First-principles data

## a shorted capacitor of wurtzite Zn0.67Mg0.33O (0001) between Al-ended RuAl(001) electrodes, 8 cation planes thick, ordered alloy with zigzag chains of the rarer cation, CsCl-type RuAl strained to fit the film, abrupt single-domain model, planes counted from the interface that the polarization points away from
r2SCAN+rVV10 results
remark: not checked against measurements; the electrode is strained by up to 5.9%
out-of-plane polar shift between the cation and anion sublattices at cation layer 1: 0.60 Å
out-of-plane polar shift between the cation and anion sublattices at cation layer 2: 0.62 Å
out-of-plane polar shift between the cation and anion sublattices at cation layer 3: 0.61 Å
out-of-plane polar shift between the cation and anion sublattices at cation layer 4: 0.60 Å
out-of-plane polar shift between the cation and anion sublattices at cation layer 5: 0.60 Å
out-of-plane polar shift between the cation and anion sublattices at cation layer 6: 0.59 Å

## α-cristobalite SiO2(101) with single silanols (one OH per surface Si) at 4.9 per nm², reaction O-Mn(iPr-amd)* + H2S → O-Mn(SH)* + HiPr-amd (co-reactant's ligand exchange; following O-H* + Mn(iPr-amd)2 → O-Mn(iPr-amd)* + HiPr-amd; the grafted Mn is bonded to one O and one OH of the surface; iPr-amd = N,N'-diisopropylacetamidinato), cell cross-section 1.63 nm² parallel to the surface
transition-state theory on r2SCAN+rVV10 results
remark: this method missed its lab check on barriers; a barrierless path may exist; a lower path may exist; the products lie above the transition state
log₁₀ of the first-order rate constant for reaction from the adsorbed state, in s⁻¹, at 400 °C: 11.2

## gaseous Ir(allyl), name: (allyl)iridium
binary-encounter-Bethe (BEB) theory on G0W0 levels//ωB97X-D3(BJ) results
remark: not checked against measurements
Maxwell-averaged electron ionisation rate coefficient ⟨σv⟩ at Te = 2 eV: 2.1e-15 m³/s
Maxwell-averaged electron ionisation rate coefficient ⟨σv⟩ at Te = 3 eV: 1e-14 m³/s
Maxwell-averaged electron ionisation rate coefficient ⟨σv⟩ at Te = 5 eV: 4.4e-14 m³/s
Maxwell-averaged electron ionisation rate coefficient ⟨σv⟩ at Te = 10 eV: 1.7e-13 m³/s

## Si, Ga(Si)–Pt(Si), ground-state configuration in each charge state
HSE06 hybrid DFT results
(+/0) defect level above the top of the valence band: 0.45 eV
d(ET − EV)/dp, +1/0 level: 2 meV/GPa
pressure coefficient of EC − ε(+1/0): -19 meV/GPa

## beta-Si3N4, Ge(Si)–P(Si), net magnetization 0 μB (q = -1), 1 μB (q = -2), metastable geometry for q = -2
HSE06 + one-dimensional multiphonon theory results
remark: it has rearranged away from the named sites; one charge is never the lowest (negative U); such values missed their lab check badly, and real capture can be far faster
direct multiphonon-emission cross section for conduction-band electron capture at 300 K, q = -1: 1.2e-19 cm²
direct multiphonon-emission cross section for conduction-band electron capture at 150 K, q = -1: 7.9e-22 cm²
direct multiphonon-emission cross section for conduction-band electron capture at 450 K, q = -1: 1.4e-18 cm²
Cn (300 K, direct multiphonon capture, defect charge q = -1 before capture): 1.7e-12 cm³/s
thermal activation energy of σn near 300 K, electron capture at q = -1: 0.17 eV

## a regular Hf atom (as a self-trapping site) near the interface of HfO2/SiO2 on Si(001), 2.8 Å into the amorphous HfO2 from interface 3, the second interface of SiO2 with HfO2, at a site bonded to 5 O
HISS results
remark: one site in one model; shallow levels aren't counted
thermodynamically stable charge state across the entire band gap of Si: 0.00 e

## (OH + H)/GaN(10-10) (1 OH per top Ga site, 1 H per top N site), etch step *Ga + *OH + HF(g) + NH3(g) → *Ga-F + H2O(g) + NH3(g) (HF turning OH into H2O, with NH3 as the proton's relay), computational cell spanning 0.99 nm² in the surface plane
r2SCAN+rVV10 results
remark: the saddle covers only a later part of the step
zero-point correction to the activation barrier (from the start of the path): -0.03 eV
ZPE correction to the transition-state energy relative to the separated reactants: 0.20 eV

## isolated slab of 6 cation layers cleaved from bulk rutile TiO2 (P42/mnm) along the (110) plane, bare 2×1 supercell of 38 Å² with 2 Sc substituting for Ti and 1 O vacancy, dopants in cation layer 2 from the surface
r2SCAN+rVV10 results
remark: not checked against measurements
solution energy (taking up bixbyite Sc2O3 and giving off rutile TiO2): 0.959 eV per Sc
doping-induced shift of the dopant-side vacuum level relative to the far-side vacuum level: -0.49 eV

## hexagonal La2O3 (space group P-3m1, #164), Al(La)–Sr(La), charge 0, spin 1/2, about C1 symmetry, nucleus: Al with 4 O at 1.79 to 1.81 Å, part of the defect, 3.36 Å from the atom with the most spin
PBEsol on HSE06 geometries results
remark: a lower, rearranged state exists
²⁷Al quadrupolar coupling constant: 6.22 MHz
site spin magnetisation (Voronoi-cell integration): -0.001 electrons

## CH3CHNCH3 adsorbed on Al/Cu-terminated η2-CuAl(001) (axes b < c < a)
r2SCAN+rVV10//rev-vdW-DF2 results
remark: the same calculation in rev-vdW-DF2 missed its lab check
energy of adsorption (negative = exothermic): -1.80 eV
formation energy relative to CH4(g), NH3(g) and H2(g): 2.11 eV

## a shorted capacitor of polar (Pca21) Hf0.5Zr0.5O2 (111) between Ir(111) electrodes, 6 cation planes thick, ordered alloy, fcc Ir strained to fit the film, abrupt single-domain model, polarization counted from cubic fluorite, with 1/2 O added and 1/2 H added for each outermost cation at its top interface, polarized away from the top interface
r2SCAN+rVV10 results
remark: not checked against measurements
E⊥ in the film (normal to the film plane, negative if opposing P): -1.7 MV/cm

## reaction Rh(C2H4)2(Cp)* → Rh(cyclo[CCHCHCHCH])(C2H4)2* + H* on Rh(211) precovered with 1.7 (Cp) per nm², 1.78 nm² of surface per periodic cell
RPBE//rev-vdW-DF2 results
remark: the layer rearranges into a higher form than its reference, and a lower one may exist; the search may have missed a lower arrangement of the layer
transition-state energy referenced to the vapour-phase reactant: 1.80 eV

## adsorbed cyclo[CH2CH2CHCHCH] on θ-phase CuAl2(101) with Al/Cu termination
rev-vdW-DF2 results
net atoms-in-molecules (AIM) charge of the adsorbate: -0.66 e
adsorption-induced work function change at a coverage of one adsorbate per 1.41 nm²: -0.39 eV
wavenumber of the stiffest harmonic adsorbate mode: 3110 cm-1

## adsorbate-free TiN(100), one impact of a neutral 25 eV O atom, normal impact, 0.1 Å off the highest Ti site, straight-line path 0.10 Å from an Ti 0.2 Å beneath the top and 0.10 Å from an N 2.2 Å beneath the top, slab temperature 0 K, depth zero at the host's top atom, positive beneath and negative above it
r2SCAN molecular dynamics results
remark: the pseudopotentials make the closest collision's repulsion too high; one trajectory, not a mean
E_kin of the slab at 0.5 fs: 0.00 eV
E_kin of the slab at 4.1 fs: 0.03 eV
E_kin of the slab at 7.6 fs: 0.22 eV
E_kin of the slab at 11 fs: 0.35 eV
E_kin of the slab at 13 fs: 2.28 eV
E_kin of the slab at 18.4 fs: 14.75 eV

## the gas-phase ion-pair formation e⁻ + Te(OH)(OtBu) → Te(OtBu)⁺ + OH⁻ + e⁻
B2GP-PLYP-D3(BJ)//ωB97X-D3(BJ) results
remark: not checked against measurements
minimum energy thermochemically required for the reaction at 0 K: 8.92 eV

## Mo3Al (space group Pm-3n, #223), diffusion of interstitial helium, exposed to helium at 1 bar, assuming the solute remains dilute and no compound precipitates
r2SCAN+rVV10 + harmonic transition-state theory on rescaled r2SCAN geometries and vibrations results
remark: not checked against measurements
base-10 logarithm of the permeability in atoms per meter per second at 100 °C: -56.2
base-10 logarithm of the permeability in atoms per meter per second at 400 °C: -24.0
base-10 logarithm of the permeability in atoms per meter per second at 800 °C: -9.0